Si vacancy near the interface of SiO2 on Si(001) under 1.5% biaxial tension, 7.6 Å deep on the Si side of interface 1, 4 Si bonds at the site by HSE06 (remark: one site in one model; this method missed its lab check) -> transition level above valence band of Si (+1/0) 0.09 eV, transition level below conduction band of Si (+1/0) 0.79 eV, transition level above valence band of amorphous SiO2 (+1/0) 3.59 eV, transition level below conduction band of amorphous SiO2 (+1/0) 3.89 eV, transition level above valence band of Si (0/-1) 0.55 eV, transition level below conduction band of Si (0/-1) 0.33 eV